{"formula": "fluorinated α-Al2O3(0001), with 15.3 F per nm²", "case": "ligand transfer F* + AlCl(CH3)2 → Cl* + AlF(CH3)2, which hands Cl to a top Al atom (originally bonded to 3 O and 3 F; already with 1 Cl in place of as many F), 1.37 nm² cell", "xc": "r²SCAN+rVV10", "ZPE(TS) − ZPE(adsorbed state) [eV]": 0.01, "ΔZPE‡ (separated reactants → TS) [eV]": 0.05, "ZPVE correction to the adsorption energy before reaction [eV]": 0.03}
{"formula": "cubic InP (indium(III) phosphide)", "sg": "F-43m, cubic", "case": "Mg substituting for In at the (111) coherent twin boundary, rotation-type twin, total supercell charge -1", "xc": "r²SCAN (VASP)", "remark": "not checked against measurements; uncertain by about 0.005 eV from the potential step across the fault", "dopant segregation energy at the site closest to the fault plane, taken from the side of the polar fault with the lower dopant energy, negative values meaning segregation is favored [eV]": 0.000, "dopant segregation energy at the most favorable site near the fault, taken from the side of the polar fault with the lower dopant energy, negative values meaning segregation is favored [eV]": -0.002}
{"formula": "isolated neutral Ti–La diatomic system", "case": "spin treatment: unrestricted, state: lowest found", "xc": "scalar-relativistic r²SCAN", "expectation value of S² at a separation of 2.2 Å": 4.01}
{"formula": "AlN (aluminum nitride)", "case": "Y-vacancy pair (Y_Al–V_Al), net magnetization 1 μB (q = -2), 0 μB (q = -3), metastable geometry for q = -3", "xc": "DD-r²SCAN", "remark": "such values missed their lab check", "0 K emission peak width (FWHM) for capture of a CBM electron by the -2 charge state [eV]": 0.51, "luminescence band width at 0 K for capture of a hole by the defect with charge -3 [eV]": 0.53}
{"formula": "Si (silicon)", "case": "Hf at a substitutional site, lowest-energy structure taken separately for each charge", "xc": "DD-r²SCAN", "principal value of the isotropic elastic dipole tensor, P, for q = 0 (positive = expansive) [eV]": 9.2}
{"formula": "silicon dangling bond with back bonds to two silicon atoms and one oxygen atom near the interface of HfO2/nitrided SiO2 on (001) silicon", "case": "0.4 Å into the Si from interface 1, the upper (001) face of Si against SiO2, total charge 0, reaction: Si• + H2 → Si-H + H", "xc": "LC-ωPBE + transition-state theory with a kT/h prefactor", "remark": "one path at one site in one model; the released atom ends up bonded, not free; the same calculation in HSE06 missed its lab check", "log10(kf/s⁻¹) with zero-point energy correction at 125 °C": 4.2, "log10(kf/s⁻¹) with zero-point energy correction at 400 °C": 8.0}
{"formula": "gas-phase ligand exchange Cu(dmap)2 + SiH2Cl2 → Cu(dmap)Cl + SiH2ClOCH(CH2N(CH3)2)(CH3)", "case": "dmap: 1-dimethylamino-2-propoxide", "xc": "transition-state theory with Eckart tunneling on PW6B95-D3(BJ)//ωB97X-D3(BJ)", "remark": "not checked against measurements; overstated, as the saddle lies below the reactants", "log₁₀ of the second-order rate constant (cm³ molecule⁻¹ s⁻¹) in the infinite-pressure limit at 100 °C": -9.8, "log₁₀ of the second-order rate constant (cm³ molecule⁻¹ s⁻¹) in the infinite-pressure limit at 200 °C": -10.8, "log₁₀ of the second-order rate constant (cm³ molecule⁻¹ s⁻¹) in the infinite-pressure limit at 300 °C": -11.7, "log₁₀ of the second-order rate constant (cm³ molecule⁻¹ s⁻¹) in the infinite-pressure limit at 400 °C": -12.3}
{"formula": "the gas-phase dissociative electron attachment e⁻ + RhCl2(OH) → RhCl2⁻ + OH", "xc": "r²SCAN-D4//ωB97X-D3(BJ)", "remark": "not checked against measurements; a ground state's spin is unsure", "thermochemical threshold at 0 K [eV]": -0.75}
{"formula": "gaseous BeCl2⁺", "case": "doublet, cation of: beryllium dichloride", "xc": "ωB97X-D3(BJ)", "Hirshfeld charge of the beryllium atom [e]": 0.53, "min. signed Hirshfeld charge on one Cl atom [e]": 0.04, "highest q_Hirshfeld among the Cl atoms [e]": 0.43, "Hirshfeld spin density on Be": 0.00, "minimum Hirshfeld spin population on any Cl atom": 0.17, "maximum Hirshfeld Nα − Nβ on one Cl atom": 0.83}
{"formula": "Sc-doped tetragonal (P42/nmc) ZrO2 with Sc on 6.25% of cation sites and compensating vacancies on 1.56% of O sites", "case": "polar-phase (111) in-plane lattice, ε∥ = 0%, this phase in its lowest-energy epitaxial orientation, single quasirandom Zr30Sc2O63 supercell", "xc": "r2SCAN meta-GGA", "remark": "not checked against measurements", "shortest lattice parameter of the pseudocubic cell [Å]": 5.092, "middle pseudocubic lattice parameter [Å]": 5.096, "longest pseudocubic lattice parameter [Å]": 5.209}
{"formula": "Si-Si bond cleavage in Si(SiH3)2(OH)-SiH3 (a cluster model of silicon) by HF in aqueous solution", "case": "1 further explicit water, etchant at 1 mol/L, associative path", "xc": "r²SCAN-D4/SMD//B3LYP-D4", "remark": "this method missed its lab check; a lower path may exist", "largest free energy barrier at 25 °C measured from the reactants or any preceding minimum [kJ/mol]": 140.6, "log10 of the Eyring rate constant per bond (s⁻¹) at 25 °C and 1 M etchant": -11.8}
{"formula": "isolated neutral Ne–K diatomic system", "case": "lowest-energy state found, zero impact parameter, as a function of c.m. collision energy", "xc": "scalar-relativistic LDA", "remark": "not checked against measurements", "closest-approach distance at 1 eV [Å]": 1.953, "closest-approach distance at 3 eV [Å]": 1.713, "closest-approach distance at 10 eV [Å]": 1.429, "closest-approach distance at 30 eV [Å]": 1.133, "closest-approach distance at 100 eV [Å]": 0.806, "closest-approach distance at 300 eV [Å]": 0.591}